Calculated properties

When chlorine incorporated on ruthenium sites at the Σ9 symmetric tilt GB (plane (221), rotation axis [11̄0]) in CsCl-type RuAl (solute coverage of 3.75 nm⁻²) is calculated with r2SCAN + Landauer transport (remark: this method missed its lab check on pure metals' clean boundaries; the solute changed the boundary's structure; may not be converged), the solute-induced increase in specific grain boundary resistance is 1.02 fΩ m², the resistance-area product is 1.87 fΩ m², the mean electron reflectivity is 72.0 % and the ballistic Landauer conductance per unit area is 0.3849 ×10¹⁵ S/m². When MeNH2 adsorbed on bare NiAl(110) (molecular adsorption, coverage 1.08 nm⁻²) is calculated with r2SCAN+rVV10 (remark: this method missed its lab check), the electronic adsorption energy ΔE_ads, exothermic negative is -1.18 eV. When the reaction Ru(tmm)(CO)3* + O* → Ru(tmm)(CO)2* + CO2* on Ru(10-15) (tmm: trimethylenemethane) is calculated with r2SCAN+rVV10//rev-vdW-DF2 (remark: this method puts whole depositions too far uphill), the ΔEr (each adsorbed species calculated separately) is -0.14 eV. When gaseous Mo(O)H (name: hydridooxomolybdenum) is calculated with ωB97M-V//ωB97X-D3(BJ), the ground state multiplicity M is 4. We ran r²SCAN on the La-Ir compound LaIr₃ (R3̄m) (cell and coordinates from the r²SCAN meta-GGA) and found that its mean Fermi velocity vF is 2.88 ×10⁵ m/s. When the gas-phase dissociation Nb(NtBu)(OH)⁺ → Nb(NtBu)⁺ + OH is calculated with ωB97M-V//ωB97X-D3(BJ) (remark: not checked against measurements), the 0 K dissociation energy is 4.87 eV. When the (O(C)–Oᵢ) defect complex in 4H-carborundum (4H polytype, charge +1, spin 1/2, on the hexagonal site of C, about Cs symmetry, nucleus: Si with 4 C at 1.87 to 1.89 Å, 2.98 Å from the atom with the most spin) is calculated with PBEsol on HSE06 geometries (remark: this charge is never the stable one; the isotropic part lacks core polarization), the ²⁹Si isotropic hyperfine coupling constant is -23.8 MHz and the anisotropic part b of the silicon-29 hyperfine interaction (where A∥ = a + 2b) is -2.57 MHz. We ran r²SCAN on an O atom (bonded to 2 In and 1 Ga; 2.86 Å from the defect) at an O vacancy (charge 0; the missing O was bonded to 2 Ga and 1 Zn; nearest metals Zn at 1.5 Å, Ga at 1.5 Å, Ga at 2.6 Å, In at 3.3 Å and In at 3.8 Å) in InGaZnO₄ (amorphous, low density, 5.24 g/cm³) (remark: such values missed their lab check; a learned potential made the glass; includes a lasting rearrangement of the glass; the sign means little, as η is near 1) and found that its ¹⁷O QCC (C_Q) is 2.92 MHz and its EFG tensor asymmetry is 0.90. We ran CCSD(T)//ωB97X-D3(BJ) on the abstraction ScCl₃(g) + SiCl₃(g) → ScCl₂(g) + SiCl₄(g) (remark: the same calculation in ωB97M-V missed its lab check on transition metals' reaction enthalpies) and found that its ΔH_rxn at 298 K is 58.9 kJ mol⁻¹. When an O atom (bonded to 2 Ga and 1 Zn; 3.52 Å from the defect) at an O vacancy (charge 0; the missing O was bonded to 1 Ga and 2 Zn; nearest metals Zn at 1.4 Å, Ga at 1.5 Å, Zn at 2.2 Å, Ga at 3.2 Å and Ga at 3.5 Å) in amorphous Ga-Zn-O with Ga:Zn = 1:2 is calculated with LAK on r2SCAN geometries (remark: such values missed their lab check; a learned potential made the glass), the ¹⁷O QCC (C_Q) is 5.04 MHz. We ran harmonic transition-state theory on RPBE//rev-vdW-DF2 on CH₂N(CH₂)CHC* dissociation to CH₂N(CH)CHC* + H* on Ni-terminated δ-Ni₂Si(100) (cell axes ordered b < a < c) and found that its log₁₀ of the forward rate constant kf (s⁻¹) at 200 °C is 4.0, its log₁₀ of the forward rate constant kf (s⁻¹) at 300 °C is 5.6, its log₁₀ of the forward rate constant kf (s⁻¹) at 400 °C is 6.7 and its log10 kb (s⁻¹ per site, unit coverages) at 300 °C is 9.8. We ran r2SCAN+rVV10 on cyclohexene adsorbed on hydroxylated α-Al2O3(0001), with 15.3 bridging OH per nm² (molecular adsorption, coverage 0.73 nm⁻²) and found that its deformation energy of the substrate is 0.04 eV, its deformation energy of the adsorbate is 0.01 eV, its interaction term of the adsorption energy, with adsorbate and surface in their deformed geometries is -0.63 eV and its non-local van der Waals contribution to the adsorption energy is -0.34 eV. We ran r2SCAN+rVV10 with HSE06 band edges + a hydrogenic model with r2SCAN's band mass on Cl on S's site in wurtzite CdS (P63mc) (remark: this method missed its lab check) and found that its transition level ε(+1/0) measured from the VBM is 2.20 eV and its transition level ε(+1/0) measured down from the CBM is 0.03 eV. Experiment gives CdS (P63mc) a defect level below the conduction band of 0.03 eV (for Cl, donor, S site). We ran r2SCAN+rVV10 on t-phase HfO₂ (P42/nmc) with 18.8% Al (cation-site basis) and 4.69% compensating O vacancies (O-site basis) (unstressed, disorder represented by a single Hf₂₆Al₆O₆₁ quasirandom cell) (remark: not checked against measurements; the tetragonal cell is distorted, and is tetragonal only on average) and found that its mean optical dielectric constant is 4.38. When an O atom (neighbours Ga at 1.85 Å (which has 4 O), Zn at 1.95 Å (4 O), In at 2.09 Å (4 O); 3.35 Å from the defect) at an O vacancy (charge 0; the missing O was bonded to 1 In, 2 Ga and 1 Zn; nearest metals Ga at 1.6 Å, In at 1.6 Å, Zn at 1.9 Å, Ga at 3.2 Å and Ga at 3.2 Å) in amorphous In-Ga-Zn oxide (In:Ga:Zn = 1:2:1) is calculated with HSE06 on r2SCAN geometries (remark: such values missed their lab check; a learned potential made the glass; includes a lasting rearrangement of the glass), the ¹⁷O QCC (C_Q) is 5.33 MHz and the EFG tensor asymmetry is 0.49. When an orthorhombic (Pca2_1) Hf₀.₅Zr₀.₅O₂(111) ferroelectric capacitor with Ru(0001) electrodes at zero bias (single-domain ordered-alloy slab with 6 cation planes, hexagonal close-packed ruthenium strained to match it, abrupt contacts, P = 0 for cubic fluorite, fluorine excess of 1/2 per outermost cation at the top contact, P directed toward it) is calculated with RPBE on r2SCAN+rVV10 geometries (remark: not checked against measurements), the internal electric field along the film normal (positive along the polarization) is 1.6 MV/cm. When the reaction Cl* + H* → HCl(g) (recombinative desorption) at the two atoms of one dimer (Ge-Cl and Si-H) on otherwise unpassivated Ge(001)-(2×1) (periodic surface cell, 2.56 nm²) is calculated with transition-state theory on RPBE//r2SCAN+rVV10 (remark: r2SCAN+rVV10 missed its lab check on barriers; the products lie above the transition state; the saddle may be that of another motion), the base-10 logarithm of the barrier-crossing rate constant in s⁻¹ at 300 °C is -1.6, the base-10 logarithm of the barrier-crossing rate constant in s⁻¹ at 400 °C is 0.8 and the base-10 logarithm of the barrier-crossing rate constant in s⁻¹ at 500 °C is 2.6. When an O atom (bonded to 2 In and 1 Ga; 2.63 Å from the defect) at an O vacancy (charge +2; the missing O was bonded to 4 In; nearest metals In at 2.2 Å, In at 2.4 Å, In at 2.4 Å, In at 2.4 Å and Zn at 3.6 Å) in amorphous In-Ga-Zn-O (In:Ga:Zn = 5:1:3) is calculated with r²SCAN (remark: not checked against measurements; a learned potential made the glass; without the cell's charged background, about 0.2 eV higher per unit of positive charge; with the core hole its sign may differ), the initial-state chemical shift of the O 1s binding energy from its mean in the defect-free film is 0.22 eV and the initial-state O 1s core-level binding energy shift relative to the same atom in the defect-free structure is 0.42 eV. We ran r2SCAN-D4/SMD//B3LYP-D4 on the reaction in water with HF and Ta(O)(OH)₂(OTa(O)(OH)₂) as reactants and Ta(O)F(OH)₂ and Ta(O)(OH)₃ as products (un-ionized molecules at 1 M in pure water, without explicit solvation) (remark: checked against only a few measurements; the continuum hydrates HF too weakly) and found that its G(products) − G(reactants) at 25 °C is -29.8 kJ mol⁻¹. When AlI adsorbed on Al-terminated θ-CuAl2(001) is calculated with rev-vdW-DF2 (remark: this method missed its lab check on binding energies), the adsorption Gibbs free energy ΔG_ads(T, p) at T = 200 °C and p = 10 Pa, harmonic approximation is -0.71 eV, the adsorption Gibbs free energy ΔG_ads(T, p) at T = 300 °C and p = 10 Pa, harmonic approximation is -0.47 eV and the adsorption Gibbs free energy ΔG_ads(T, p) at T = 400 °C and p = 10 Pa, harmonic approximation is -0.23 eV. When epsilon1-tricopper germanide (in the setting with a < b) is calculated with RPBE (remark: not checked against measurements), the ballistic conductance per unit area across the (111) plane is 0.746 ×10¹⁵ S/m² and the direction-averaged specific Sharvin conductance is 0.740 ×10¹⁵ S/m². We ran transition-state theory on optB88-vdW//r2SCAN+rVV10 on tetrakis(ethylmethylamido)hafnium adsorbed on bare TiN(100) (1.16 nm² cell) (remark: not checked against measurements; crowded by its periodic images) and found that its Arrhenius parameter Ea of molecular desorption at 250 °C is 2.58 eV, its log10 k_des (k_des in s⁻¹) for desorption of the intact molecule at 150 °C is -6.0, its log10 k_des (k_des in s⁻¹) for desorption of the intact molecule at 250 °C is -0.1, its log10 k_des (k_des in s⁻¹) for desorption of the intact molecule at 350 °C is 3.9 and its log10 k_des (k_des in s⁻¹) for desorption of the intact molecule at 450 °C is 6.7. We ran harmonic transition-state theory on rev-vdW-DF2 on the reaction SiClI2* → SiClI* + I* on Si-terminated C49-TiSi2(021) (axes a < c < b) (remark: this method missed its lab check on barriers; the surface itself rearranges; an adsorbate has partly split; the barrier may be far too high, as the path may not begin at the reactant's lowest pose) and found that its log₁₀ of the forward rate constant kf (s⁻¹) at 200 °C is 7.6, its log₁₀ of the forward rate constant kf (s⁻¹) at 300 °C is 8.6 and its log₁₀ of the forward rate constant kf (s⁻¹) at 400 °C is 9.3. We ran B2GP-PLYP-D3(BJ)//ωB97X-D3(BJ) on the gas-phase dissociative ionization e⁻ + ZnMe(OSiH3) → ZnMe + SiH3O⁺ (rearranged) + 2 e⁻ (remark: not checked against measurements) and found that its thermochemical onset at 0 K is 10.86 eV.